First-principles data

Formula & Space group & Functional & Remark & E$_{mix}$ (ref. CoPd$_{2}$Sb$_{8}$ and CoPd$_{2}$Ge$_{8}$, both P$\bar{1}$) [meV/atom] \\
\hline
CoPd2Ge5Sb3 & P1 & PET-OMat-S (machine-learned potential) & doubtful: the cell and its end members may not have kept one structure & 31.21 \\